Computed values

We ran DFT (PBEsol) on AgNi4Zr in #216 and found that its density is 9.391 g/cm³, its mean distance to the nearest neighbour is 2.515 Å, its lattice constant a is 6.745 Å and its mean distance from the Ag site to its 16 nearest neighbours is 2.827 Å.